Simulation summary

Q: What does r2SCAN+rVV10 give for Si(100)-(2×1), with one H on each dimer atom, after adsorbing 2.5 HCl per nm² (1.18 nm² cell) (remark: a rebuilt layer, which a real surface needn't reach; from a provisional projection)?
A: The average H–Si ICOHP of added H bonded to 1 Si is -6.08 eV and the average covalent bond order ICOBI between H and Si for newly added H bonded to 1 Si is 0.94.